DFT results

r²SCAN+rVV10 gives the magnesium titanate (10−14)–tungsten(110) interface a spacing of 1.38 Å.